{"formula": "NiAs-type VP", "sg": "P6_3/mmc", "case": "(10-10) surface plane, film thickness 8.0 Å", "xc": "WC", "remark": "doubtful: it includes the strain energy of another functional's geometry", "surface energy [J/m²]": 1.85}